{"formula": "SrSn2Se4", "sg": "Fdd2, orthorhombic", "xc": "AM05", "remark": "it relaxed far from the starting structure", "formation energy [eV per atom]": -0.8}
{"formula": "beta-UO3", "sg": "P21", "xc": "MACE-MPA-0 (a learned potential that was trained on PBE), at its own relaxed structure and not DFT's", "remark": "in space group P2_1/m", "formation energy [eV per atom]": -2.9, "observed": "formation enthalpy -1220 kJ/mol, or -3.161 eV/atom (β)"}
{"formula": "B4C", "sg": "Cm", "xc": "vdW-DF2", "formation energy [eV per atom]": -0.1, "observed": "B4C (R-3m): formation enthalpy -17.1 kcal/mol, or -0.148 eV/atom (298 K)"}
{"formula": "copper iron selenide (CuFeSe2)", "sg": "P-42m, tetragonal", "xc": "BLYP", "formation energy [eV per atom]": -0.3}